Simulation summary

| Formula | Symmetry | Functional | Result |
|---|---|---|---|
| B1 F2 Ga1 O3 Ra1 | #176 | DFT (r2SCAN) | mean Bader charge on radium atoms 1.76 e; mean Bader charge on gallium atoms 2.04 e; mean Bader charge on boron atoms 2.42 e; mean Bader charge on oxygen atoms -1.52 e; mean Bader charge on fluorine atoms -0.83 e |
| yttrium titanium arsenide (YTiAs) | #129 | DFT (r2SCAN) | mean Bader charge on yttrium atoms 1.42 e; mean Bader charge on titanium atoms 0.69 e; mean Bader charge on arsenic atoms -2.10 e |
| Pd12PtIn3 | P4/mmm | DFT (r2SCAN) | mean Bader charge on palladium atoms -0.19 e; mean Bader charge on platinum atoms -0.24 e; mean Bader charge on indium atoms 0.86 e |
| Pd2AuSn2 | P-3m1 | DFT (r2SCAN) | mean Bader charge on palladium atoms -0.47 e; mean Bader charge on gold atoms -0.36 e; mean Bader charge on tin atoms 0.65 e |
| CrTiN | P4/nmm | DFT (r2SCAN) | mean Bader charge on chromium atoms 0.08 e; mean Bader charge on titanium atoms 1.73 e; mean Bader charge on nitrogen atoms -1.81 e |
| scandium(III) telluride | #2 | r²SCAN+rVV10 | mean Bader charge on scandium atoms 1.69 e; mean Bader charge on tellurium atoms -1.12 e |
| CoSn3 | I41/acd | DFT (r2SCAN) | mean Bader charge on cobalt atoms -0.37 e; mean Bader charge on tin atoms 0.12 e |
| intermetallic MgZn2Al3 | #71 | DFT (r2SCAN) | mean Bader charge on magnesium atoms 1.59 e; mean Bader charge on zinc atoms -1.56 e; mean Bader charge on aluminum atoms 0.51 e |